Computed values

When monoclinic Li4VO4F [Cc] is calculated with r2SCAN, the distance between the nearest vanadium and oxygen atoms is 1.71 Å and the distance between the nearest lithium and fluorine atoms is 1.85 Å.
We ran r2SCAN on orthorhombic Y2Pd3Pt3 [Pmmm] and found that its occupation n_4d per Y atom is 2.1, its DOS-weighted average of E − EF over occupied Y 4d states is -3.04 eV, its occupation n_4d per Pd atom is 9.3, its DOS-weighted average of E − EF over occupied Pd 4d states is -2.64 eV, its occupation n_5d per Pt atom is 9.0 and its DOS-weighted average of E − EF over occupied Pt 5d states is -2.81 eV.